| crystal | symmetry | system | expt. | method | remark | result |
|---|---|---|---|---|---|---|
| TaReSi | Ima2 | - | - | DFT (r2SCAN) | - | enthalpy of formation -0.55 eV per atom |
| strontium manganese oxide (Sr$_5$Mn$_5$O$_{13}$) | P4/m | (110) slab | - | DFT (r2SCAN) | with the H2O split | H$_2$O adsorption energy at a metal or metalloid cation site -1.51 eV; CO adsorption energy minus H$_2$O adsorption energy on a metal/metalloid cation 1.28 eV |
| HgGeS | P2$_1$/m | - | - | DFT (r2SCAN) | - | magnetic moment 0.00 Bohr magnetons per atom |
| KNaBi2Ti4O12 | Amm2 | - | - | the study of doping limits (r2SCAN, against HSE06's band edges) | - | p-type Fermi-level pinning energy above the valence-band maximum 2.09 eV; n-type Fermi-level limit below E$_C$ 1.22 eV |
| FeB$_2$O$_4$ | C2/c | - | - | hybrid DFT (HSE06) | - | highest magnetic moment on any atom 3.49 μB; saturation magnetisation μ_0M_s 0.00 T; energy of the lowest non-ferromagnetic order relative to the ferromagnetic state -4 meV per magnetic atom |
| BiCoC3O3 | I41/amd | - | - | hybrid DFT (HSE06) | - | calculated minimum direct band gap 2.33 eV |
| strontium copper oxide (SrCu$_2$O$_2$) | I4$_1$/amd | - | band gap = 3.3 eV (tetragonal, direct) | hybrid DFT (HSE06) | - | calculated bandgap energy 3.18 eV |
| intermetallic TiCr$_5$ | Cmmm | - | - | DFT (r2SCAN) | - | volume 13.6 Å³/atom |
| irarsite (IrAsS) | P2$_1$3 | - | - | the RPA on formation and cohesion (on r2SCAN's orbitals) | from grey As | formation energy E$_f$ at the RPA level -0.68 eV per atom |
| magnesium mercury cadmium selenide (MgHg$_2$Cd$_2$Se$_5$) | C2 | - | - | r2SCAN+rVV10 | - | ρ 6.17 g cm⁻³; energy relative to the most stable decomposition products 22 meV atom⁻¹; E$_{coh}$ 2.61 eV per atom |
| hcp Hf | P6$_3$/mmc | (20-23) slab | Hf (P63/mmc): work function = 3.65 eV (polycrystal, preferred literature value) | DFT (r2SCAN) | - | WF 3.75 eV |
| MgB2O4 | C2/c | - | - | hybrid DFT (HSE06) | - | calculated minimum direct band gap 9.05 eV |
| M'-LuTaO$_4$ | - | - | - | hybrid DFT (HSE06) | - | calculated minimum direct band gap 6.11 eV |
| TiNb5C6 | C2/m | dilute Zr solute | - | DFT (r2SCAN) | - | enthalpy of solution of Zr -1.93 eV; solution energy of Zr at the solubility limit 0.19 eV; misfit volume of Zr 3.2 Å³ |
| BiSnSe2F | P4/nmm | (111) surface | - | r2SCAN+rVV10 | - | specific surface energy 0.34 J/m² |
| MgS | F-43m | (110) surface | - | DFT (r2SCAN) | - | ionization potential 6.60 eV |